First-principles data

[r2SCAN] Sb_Mg-doped MgZnO₂ (Pmc21) at 6.25% site fraction, 1.3×10²¹ Sb/cm³, ordered alloy, periodic neutral dopants, undoped r2SCAN lattice, site symmetry m, no SOC (remark: not checked against measurements; another form is close in energy, and other methods may prefer it): computed band center of the lowest impurity band in the band gap, measured from the valence band maximum = 0.08 eV, computed E_min(IB) − E_VBM for the lowest in-gap impurity band = 0.04 eV, computed upper edge of the lowest impurity band in the forbidden gap relative to the valence-band top = 0.12 eV, occupation of the lowest dopant-induced band in the gap = 100 %, antimony share of the lowest impurity-derived band in the band gap = 0.0 %, share on Sb's neighbours of the lowest impurity band in the gap = 18 %